Computed values

Q: What does MACE-MPA-0 (machine-learned potential) give for monoclinic TaZrHf3S6Se4 (#8) (remark: doubtful: it includes the strain energy of another functional's geometry)?
A: The formation enthalpy is -1.36 eV atom⁻¹.

Q: What does PET-OMat-S (machine-learned potential) give for orthorhombic Ni5Pd2Co (#71)?
A: The formation enthalpy is 0.06 eV atom⁻¹.